Computed values

We ran r2SCAN ΔSCF on a Ga atom (neighbours O at 1.84, 1.85, 1.90 and 1.90 Å; nearest metal In at 3.07 Å) in amorphous InGaZnO_x (In/Ga/Zn molar ratio 4/2/3) (non-defective cell, melt-quench realization 3) (remark: not checked against measurements; a learned potential made the glass) and found that its Ga 2p XPS binding energy shift vs. the mean over Ga atoms in the defect-free film is -0.08 eV.

When a Ga atom (neighbours O at 1.79, 1.89 and 1.90 Å; H at 1.62 Å; nearest metal Zn at 3.10 Å; 1.62 Å from the defect) at an O vacancy holding two H (charge 0; as two H on metals; the missing O was bonded to 1 Ga and 3 Zn; nearest metals Ga at 1.9 Å, Zn at 2.0 Å, Zn at 2.0 Å, Zn at 2.3 Å and Ga at 3.4 Å) in amorphous InGaZnO_x (In/Ga/Zn molar ratio 1/3/6) is calculated with r2SCAN ΔSCF (remark: not checked against measurements; a learned potential made the glass), the Ga 2p XPS binding energy shift vs. the mean over Ga atoms in the defect-free film is 0.11 eV.

We ran HSE06 ΔSCF on r2SCAN geometries on a gallium-vacancy complex in silicon-I (charge +1, atom: Ga with 3 Si at 2.37 Å, part of the defect) (remark: such values missed their lab check, which had only other elements; one k-point can split like atoms by about 0.3 eV) and found that its Ga 2p BE shift referenced to the gallium-on-silicon defect with charge -1 is 1.46 eV.

When the metal atom (of those within 4 Å) whose 1s level changes most at an O vacancy (charge +2) in amorphous In-Ga oxide (In:Ga = 1:5) is calculated with r2SCAN ΔSCF (remark: not checked against measurements; a learned potential made the glass; without the cell's charged background, about 0.2 eV higher per unit of positive charge; some sites include a lasting rearrangement of the glass), the Ga 2p ⟨ΔEb⟩ over 6 Ga sites (zero at the mean Ga binding energy of the film without defects) is 0.58 eV, the ΔEB(Ga 2p) relative to the Ga average in the defect-free film (minimum of 6 Ga sites) is 0.07 eV and the Ga 2p core-level shift (CLS) from the mean Ga 2p BE of the defect-free film, maximum across the 6 sites that are Ga is 0.86 eV.

We ran HSE06 ΔSCF on r2SCAN geometries on As on N's site next to interstitial Ga in wurtzite GaN in P63mc (charge +3, atom: Ga with 3 N at 1.96 to 1.98 Å, 6 Ga at 2.45 to 2.62 Å and 1 As at 2.46 Å, part of the defect) (remark: such values missed their lab check, which had only other elements) and found that its Ga 2p core-level shift relative to the perfect crystal is 2.69 eV.

We ran HSE06 ΔSCF on r2SCAN geometries on a Ga atom (with a share of the trapped electrons; neighbours O at 1.88, 1.90 and 1.91 Å; nearest metal Zn at 2.68 Å; 1.43 Å from the defect) at an O vacancy (charge 0; the missing O was bonded to 1 Ga and 3 Zn; nearest metals Ga at 1.4 Å, Zn at 1.7 Å, Zn at 2.0 Å, Zn at 2.2 Å and In at 2.9 Å) in amorphous In-Ga-Zn oxide (In:Ga:Zn = 1:1:2) (remark: not checked against measurements; a learned potential made the glass) and found that its Ga 2p XPS binding energy shift vs. the mean over Ga atoms in the defect-free film is -0.55 eV.

When a Ga atom (with a share of the trapped electrons; neighbours O at 1.86, 1.86 and 1.88 Å; nearest metal Zn at 2.45 Å; 1.96 Å from the defect) at an O vacancy (charge 0; the missing O was bonded to 1 In, 1 Ga and 1 Zn; nearest metals Zn at 1.3 Å, Ga at 2.0 Å, In at 2.4 Å, Ga at 3.2 Å and Ga at 3.5 Å) in a-InGaZnO4 (cooling rate 270 K/ps) is calculated with HSE06 ΔSCF on r2SCAN geometries (remark: not checked against measurements; a learned potential made the glass), the Ga 2p XPS binding energy shift vs. the mean over Ga atoms in the defect-free film is -0.43 eV.

We ran LAK ΔSCF on r2SCAN geometries on a Ga atom (with a share of the trapped electrons; neighbours O at 1.89, 1.92 and 1.94 Å; nearest metal Ga at 2.72 Å; 1.59 Å from the defect) at an O vacancy (charge 0; the missing O was bonded to 1 In and 2 Ga; nearest metals Ga at 1.6 Å, Ga at 1.7 Å, In at 2.2 Å, In at 3.3 Å and Ga at 3.5 Å) in amorphous In-Ga oxide (In:Ga = 1:2) (remark: not checked against measurements; a learned potential made the glass) and found that its Ga 2p XPS binding energy shift vs. the mean over Ga atoms in the defect-free film is -0.81 eV.

We ran LAK ΔSCF on r2SCAN geometries on a Ga atom (neighbours O at 1.83, 1.89, 1.95 and 2.01 Å; H at 1.82 Å; nearest metal In at 3.03 Å; 1.82 Å from the defect) at interstitial H (charge -1; as H on metal; nearest metals Ga at 1.8 Å, In at 1.9 Å, Ga at 2.8 Å, In at 3.1 Å and In at 3.3 Å) in amorphous InGaZnO_x (In/Ga/Zn molar ratio 2/2/1) (remark: not checked against measurements; a learned potential made the glass; usually not the lowest form at this charge; without the cell's charged background, about 0.2 eV higher per unit of positive charge) and found that its Ga 2p XPS binding energy shift vs. the mean over Ga atoms in the defect-free film is -0.26 eV.

We ran LAK ΔSCF on r2SCAN geometries on a Ga atom (neighbours O at 1.88, 1.91, 1.92 and 1.99 Å; H at 1.72 Å; nearest metal In at 3.05 Å; 1.72 Å from the defect) at an O vacancy holding two H (charge 0; as two H on metals; the missing O was bonded to 2 In, 1 Ga and 1 Zn; nearest metals Ga at 2.0 Å, In at 2.4 Å, Zn at 2.4 Å, In at 2.5 Å and In at 3.2 Å) in amorphous InGaZnO_x (In/Ga/Zn molar ratio 4/1/1) (remark: not checked against measurements; a learned potential made the glass) and found that its Ga 2p XPS binding energy shift vs. the mean over Ga atoms in the defect-free film is -0.17 eV.

We ran r2SCAN ΔSCF on HSE06 geometries on a Ga atom (bonded to 4 N at 1.93 to 1.95 Å; 2.4 Å from the defect's centre; 6.1 Å into the GaN from the interface at the Ga face (0001) of GaN) at interstitial H (charge +1; 5.4 Å into the GaN from the interface at the N face (000-1) of GaN) in a stack of pseudomorphic Al0.25Ga0.75N on GaN(0001) (remark: atoms' shifts narrowly missed their lab check; one small model of the interface; the alloy is an ordered stand-in) and found that its Ga 2p core-level shift (CLS) from the mean binding energy inside the GaN in the absence of the defect is 0.40 eV.

When a Ga atom (with a share of the trapped electrons; neighbours O at 1.88, 1.90 and 1.94 Å; nearest metal Ga at 2.41 Å; 4.46 Å from the defect) at interstitial H (charge -1; as a hydroxyl; nearest metals Ga at 2.4 Å, Ga at 2.5 Å, Zn at 2.5 Å, Ga at 2.7 Å and Ga at 2.9 Å) in amorphous Ga-Zn oxide (Ga:Zn = 1:1) is calculated with LAK ΔSCF on r2SCAN geometries (remark: not checked against measurements; a learned potential made the glass; metals trap two of the electrons, and in HSE06 such forms are almost never as stable as charge +1; includes a lasting rearrangement of the glass; without the cell's charged background, about 0.2 eV higher per unit of positive charge), the Ga 2p XPS binding energy shift vs. the mean over Ga atoms in the defect-free film is -0.13 eV.

We ran HSE06 ΔSCF on r2SCAN geometries on a Ga atom (neighbours O at 1.83, 1.86, 1.87 and 1.88 Å; nearest metal In at 2.96 Å) in amorphous In-Ga-Zn oxide (In:Ga:Zn = 1:1:4) (defect-free, quenched sample 4) (remark: not checked against measurements; a learned potential made the glass) and found that its Ga 2p XPS binding energy shift vs. the mean over Ga atoms in the defect-free film is -0.25 eV.

We ran r2SCAN ΔSCF on a metal with a share of the trapped electrons at an O vacancy (charge 0) in amorphous InGaZnO_x (In/Ga/Zn molar ratio 5/1/3) (remark: not checked against measurements; a learned potential made the glass) and found that its Ga 2p ⟨ΔEb⟩ over 4 Ga sites (zero at the mean Ga binding energy of the film without defects) is -0.28 eV, its ΔEB(Ga 2p) relative to the Ga average in the defect-free film (minimum of 4 Ga sites) is -0.78 eV, its Ga 2p core-level shift (CLS) from the mean Ga 2p BE of the defect-free film, maximum across the 4 sites that are Ga is 0.00 eV and its Ga 2p ΔBE spread (1σ over the 4 selected sites that are Ga) is 0.36 eV.

We ran PBEsol ΔSCF on HSE06 geometries on a Ga atom (bonded to 2 N at 1.84 to 1.85 Å and 1 O at 1.92 Å; 1.9 Å from the defect's centre; 1.5 Å into the Al0.25Ga0.75N from the interface at the Ga face (0001) of Al0.25Ga0.75N) at an N vacancy (charge +3; 1.5 Å into the Al0.25Ga0.75N from the interface at the Ga face (0001) of Al0.25Ga0.75N) in a stack of Al2O3 layer on the (0001) surface of Al0.25Ga0.75N (remark: atoms' shifts narrowly missed their lab check; one small model of the interface; the glass has partly ordered; includes a wider rearrangement of the stack; atoms move off their sites; not converged with the cell's size) and found that its defect-induced shift in the Ga 2p binding energy of the same atom is 1.75 eV and its initial-state contribution to the Ga 2p core-level shift relative to the same atom without the defect is 1.93 eV.

We ran PBEsol ΔSCF on r2SCAN geometries on the complex formed by a missing nitrogen atom and gallium at the aluminum position in 2H-aluminum nitride (charge +1, atom: Ga with 3 N at 1.96 to 1.97 Å, part of the defect) (remark: such values missed their lab check, which had only other elements) and found that its Ga 2p BE shift referenced to the gallium-on-aluminum defect with charge 0 is 0.50 eV.

When a Ga atom (neighbours O at 1.83, 1.86, 1.88 and 1.95 Å; nearest metal Ga at 3.00 Å; 1.92 Å from the defect) at an O vacancy (charge +2; the missing O was bonded to 4 Ga; nearest metals Ga at 1.9 Å, Ga at 2.1 Å, Ga at 2.4 Å, Ga at 2.6 Å and Ga at 3.1 Å) in am-Ga2O3 is calculated with HSE06 ΔSCF on r2SCAN geometries (remark: not checked against measurements; a learned potential made the glass; without the cell's charged background, about 0.2 eV higher per unit of positive charge), the Ga 2p XPS binding energy shift vs. the mean over Ga atoms in the defect-free film is 0.44 eV.

When a Ga atom (with a share of the trapped electrons; neighbours O at 1.84, 1.85 and 1.87 Å; nearest metal In at 2.70 Å; 1.59 Å from the defect) at an O vacancy (charge 0; the missing O was bonded to 2 In and 1 Ga; nearest metals Ga at 1.6 Å, In at 1.7 Å, In at 2.2 Å, Zn at 2.7 Å and Ga at 2.7 Å) in amorphous InGaZnO_x (In/Ga/Zn molar ratio 1/3/2) is calculated with HSE06 ΔSCF on r2SCAN geometries (remark: not checked against measurements; a learned potential made the glass), the Ga 2p XPS binding energy shift vs. the mean over Ga atoms in the defect-free film is -0.61 eV.

When the complex formed by hydrogen at an interstitial site and gallium at the indium position in bixbyite indium oxide (charge +1, on the In site with 6 O at 2.13 to 2.23 Å, atom: Ga with 5 O at 1.89 to 2.09 Å, part of the defect) is calculated with PBEsol ΔSCF on r2SCAN geometries (remark: such values missed their lab check, which had only other elements), the Ga 2p BE shift referenced to the gallium-on-indium defect with charge 0 is 0.54 eV.

We ran HSE06 ΔSCF on r2SCAN geometries on arsenic at the gallium position in zincblende gallium phosphide (charge 0, atom: Ga with 4 P at 2.36 Å, 3.9 Å from the defect) (remark: such values missed their lab check, which had only other elements) and found that its Ga 2p core-level shift relative to the perfect crystal is 0.04 eV.

We ran r2SCAN ΔSCF on a Ga atom (with a share of the trapped electrons; neighbours O at 1.86, 1.88 and 1.98 Å; nearest metal Ga at 2.38 Å; 1.7 Å from the defect) at an O vacancy holding one H (charge -1; as H on metal; the missing O was bonded to 2 Ga and 2 Zn; nearest metals Ga at 1.4 Å, Ga at 1.7 Å, Ga at 2.1 Å, Ga at 3.0 Å and Ga at 3.6 Å) in amorphous Ga-Zn oxide (Ga:Zn = 5:1) (remark: not checked against measurements; a learned potential made the glass; metals trap two of the electrons, and in HSE06 such forms are almost never as stable as charge +1; without the cell's charged background, about 0.2 eV higher per unit of positive charge) and found that its Ga 2p XPS binding energy shift vs. the mean over Ga atoms in the defect-free film is -0.50 eV.

When a random atom in amorphous InGaZnO_x (In/Ga/Zn molar ratio 1/4/1) (no defects) is calculated with r2SCAN ΔSCF (remark: not checked against measurements; a learned potential made the glass), the mean Ga 2p core-level binding-energy shift over 4 sites (relative to the Ga mean in the defect-free film) is -0.07 eV, the shift in Ga 2p core-electron binding energy (ΔCEBE) from the Ga average of the film without defects, minimum of 4 sites is -0.27 eV, the maximum ΔEB(Ga 2p) over 4 sites, referenced to the mean for Ga in the defect-free film is 0.01 eV, the site-to-site variation (1σ) in the Ga 2p core-level shift across 4 sites is 0.13 eV, the mean In 3d core-level binding-energy shift over 4 sites (relative to the In mean in the defect-free film) is -0.15 eV and the shift in In 3d core-electron binding energy (ΔCEBE) from the In average of the film without defects, minimum of 4 sites is -0.45 eV.

We ran PBEsol ΔSCF on HSE06 geometries on a Ga atom (bonded to 4 N at 1.92 to 1.95 Å; 1.4 Å into the Al0.25Ga0.75N from the interface at the N face (000-1) of Al0.25Ga0.75N) in a stack of SiO2/Al0.25Ga0.75N stack with interfaces on the polar Al0.25Ga0.75N faces (remark: atoms' shifts narrowly missed their lab check; one small model of the interface) and found that its ΔBE(Ga 2p) vs. the Al0.25Ga0.75N interior mean is 0.31 eV, its gallium 2p binding energy shift excluding final-state effects, measured from the average line inside the Al0.25Ga0.75N is 0.15 eV and its Ga 2p binding-energy shift due to final-state effects (reference: average line inside the Al0.25Ga0.75N) is 0.16 eV.

We ran LAK ΔSCF on r2SCAN geometries on a Ga atom (neighbours O at 1.78, 1.79 and 1.82 Å; H at 1.71 Å; nearest metal In at 3.14 Å; 1.71 Å from the defect) at an O vacancy holding one H (charge +1; as H on metal; the missing O was bonded to 3 In and 1 Ga; nearest metals In at 2.0 Å, Ga at 2.0 Å, In at 2.7 Å, In at 3.3 Å and Ga at 3.6 Å) in amorphous InGaZnO_x (In/Ga/Zn molar ratio 2/1/1) (remark: not checked against measurements; a learned potential made the glass; without the cell's charged background, about 0.2 eV higher per unit of positive charge) and found that its Ga 2p XPS binding energy shift vs. the mean over Ga atoms in the defect-free film is -0.11 eV.